First-principles data

compound & symmetry & case & method & remark & net moment [μB/atom] & expt. \\
\hline
Ta$_2$Fe$_3$Ni intermetallic & R$\bar{3}$m, No. 166 & 120° spin structure & PBEsol & - & 0.00 & - \\
Co$_3$Pt$_4$Cu intermetallic & P4/mmm, No. 123 & - & optB88-vdW & - & 0.86 & - \\
PuGa$_2$ intermetallic & P6/mmm, No. 191 & - & PBEsol+SOC & - & 1.64 & - \\
Pd$_6$CoAl$_2$ intermetallic & Fmmm, No. 69 & - & r²SCAN+rVV10 & - & 0.29 & - \\
IrNi$_{12}$Ga$_3$ intermetallic & P4/mmm, No. 123 & - & r²SCAN & - & 0.32 & - \\
NiPt intermetallic & P2/m, No. 10 & uniaxial strain ∥ [001]: +2% & HISS & - & 0.72 & unstrained NiPt (disordered, Fm-3m): saturation moment per atom 0.25 μB (disordered, vibrating sample magnetometer) \\
Co$_5$Pd$_2$Ni$_5$ intermetallic & C2/m, No. 12 & - & PBEsol & - & 1.04 & - \\
TiRhCoPb & F-43m & - & PBEsol & not the ground state & 0.44 & - \\
Mn$_3$Fe$_3$PdNi intermetallic & C2/m, No. 12 & - & r²SCAN & - & 2.45 & - \\
Co3 Fe1 Mn1 Ni2 Pt1 & P2/m, No. 10 & ε$_{biax}$ = +3.6% in the (001) plane & TM & - & 1.59 & - \\
Hf$_3$FeRh$_2$ intermetallic & P4/mmm, No. 123 & - & PBEsol+SOC & - & 0.05 & - \\
Eu2In6Cd & P-3m1 & - & r²SCAN & - & 1.59 & - \\
iron silicide (Fe$_{12}$Si$_5$) & R32, No. 155 & - & r²SCAN & - & 1.64 & - \\
Mg1 O10 P2 V2 & C2/m, No. 12 & - & PBEsol & - & 0.13 & - \\
NaLi2CrF6 & R-3 & on the lattice of NaLi2MoF6 & r²SCAN & - & 0.30 & - \\
HfCrIr$_6$ intermetallic & P4/mmm, No. 123 & - & LDA & - & 0.04 & - \\